First-principles data

gaseous Co(Me-amd)(NH2NH), Me-amd: N,N'-dimethylacetamidinate | ωB97X-D3(BJ) (remark: a ground state's spin is unsure) | magnitude of the dipole moment: 1.72 D
gaseous Ta(OH)3Br2 | ωB97X-D3(BJ) | magnitude of the dipole moment: 1.69 D
gaseous Rh(SiH2Cl)(C2H4)2(acac)Cl, acac: acetylacetonate | ωB97X-D3(BJ) | magnitude of the dipole moment: 4.97 D
gaseous Rh(CH3O)2Cl | ωB97X-D3(BJ) | magnitude of the dipole moment: 2.85 D
gaseous Mo(CH2CHCH2)3(CH3O) | ωB97X-D3(BJ) | magnitude of the dipole moment: 1.52 D
gaseous Sc(Me-amd)3, Me-amd: N,N'-dimethylacetamidinate | ωB97X-D3(BJ) | magnitude of the dipole moment: 1.21 D
gaseous V(N(CH3)2)Cl3 | ωB97X-D3(BJ) | magnitude of the dipole moment: 4.88 D
gaseous Ni(C11H25NPS)2 (C11H25NPS has SMILES CC(C)N=P([S-])(C(C)(C)C)C(C)(C)C), from the crystal with space group P21/c, 4 formula units per primitive cell | rev-vdW-DF2 | dipole moment magnitude: 2.06 D | average Ni–S bond length: 2.378 Å | average Ni–N bond length: 1.925 Å
gaseous Ni(thd)2(phen), from the crystal with space group P-1, 2 formula units per primitive cell, an ordered model of a disordered crystal | rev-vdW-DF2 | dipole moment magnitude: 5.93 D | average Ni–O bond length: 2.012 Å | average Ni–N bond length: 2.047 Å
gaseous ErB6C6H36N3, the monomer of Er2(C2H12B2N)6 (C2H12B2N has SMILES [BH3-][N+]([BH3-])(C)C), from the crystal with space group Pna21, 4 formula units per primitive cell, an ordered model of a disordered crystal | rev-vdW-DF2 | dipole moment magnitude: 0.02 D
gaseous Hf(N(CH3)2)(CH3O)3 | ωB97X-D3(BJ) | magnitude of the dipole moment: 0.34 D
gaseous Rh(CH3O)(chd), chd: 1,3-cyclohexadiene | ωB97X-D3(BJ) | magnitude of the dipole moment: 2.86 D
gaseous MoH2(EtCp)(HCOO) | ωB97X-D3(BJ) | magnitude of the dipole moment: 2.33 D
gaseous Ir(C2H5)ClI(CO)2 | ωB97X-D3(BJ) | magnitude of the dipole moment: 5.19 D
gaseous Nb(NH2NH)(CO)4 | ωB97X-D3(BJ) | magnitude of the dipole moment: 5.88 D
gaseous Mg(NH2NH)Cp | ωB97X-D3(BJ) | magnitude of the dipole moment: 2.18 D